First-principles data

Q: What does r2SCAN+D3(BJ) give for Si_In (site 2 of 5) in In5GaSe6 in P3m1 (1 in 20)?
A: The ΔE_sub is 2.03 eV.